DFT results

With transition-state theory on HSE06-D3(BJ)//r2SCAN+rVV10, we obtain for WF6 adsorbed on a full inhibitor layer of acetic acid (bound by AcOH + NH2* → C2H3O2* + NH3; 4.3 per nm²) on amorphous Si3N4 surface with 4.3 NH2 nm⁻² and 4.3 NH nm⁻² (1.16 nm² slab cell, gas phase at 10 Pa) (remark: not checked against measurements; one patch of a glass that a learned potential made; the slab has a lower form; with estimated vibrations) a log10(θ) at adsorption-desorption equilibrium for the intact molecule, 400 °C, reactions ignored of -8.7.

With PBEsol ΔSCF on r2SCAN+rVV10 geometries, we obtain for a W atom (in F4W; bonded to 4 F, and to Mo of the surface) of the adsorbed product of the step WF5* → WF4* + F* (earlier: WF6 dissociates at its bond to F) on pristine Mo(110) (0.89 nm⁻² coverage) (remark: not checked against measurements; the product may have lower forms; less sure for a transition metal in a compound) a W 4f7/2 BE shift from W with 6 bonded F neighbors in WF6 vapor (WF of the adsorbate-free surface added) of -7.61 eV.